First-principles data

At the r2SCAN level, Cs2PdF6 in Fm-3m shows a net magnetic moment of 0.0 μB per atom. At the r2SCAN level, Sc2O3 in P-3m1 shows a net magnetic moment of 0.0 μB per atom. At the PBE level, PdAuZnGa in P4/nmm shows a net magnetic moment of 0.0 μB per atom. According to r2SCAN, LaPtGeSi2 in I4mm has a net magnetic moment of 0.0 μB per atom. At the r2SCAN level, BaLuPt2 in P21/m shows a net magnetic moment of 0.0 μB per atom. According to r2SCAN, sodium hexafluorotantalate (NaTaF6) in R-3 has a net magnetic moment of 0.0 μB per atom. According to r2SCAN, TcCoAl4 in Cmmm has a net magnetic moment of 0.0 μB per atom. At the r2SCAN level, AcUO4 in P4/mmm (remark: the magnetic order is undecided) shows a net magnetic moment of 0.2 μB per atom. According to r2SCAN, KTlCO3 in C2/c has a net magnetic moment of 0.0 μB per atom. At the r2SCAN level, BaNi4In in F-43m shows a net magnetic moment of 0.1 μB per atom. According to r2SCAN, W2MoC3 in R32 has a net magnetic moment of 0.0 μB per atom. According to r²SCAN+rVV10, BaPb(OH)4 in P2 has a net magnetic moment of 0.0 μB per atom. According to r²SCAN+rVV10, CaGaI3 in Cmcm has a net magnetic moment of 0.0 μB per atom. According to r2SCAN, Th2Ni2In in P4/mbm has a net magnetic moment of 0.0 μB per atom. According to r²SCAN+rVV10, zinc-blende boron monophosphide in F-43m has a net magnetic moment of 0.0 μB per atom. According to r2SCAN, ZrTa2WC4 in Cmmm has a net magnetic moment of 0.0 μB per atom.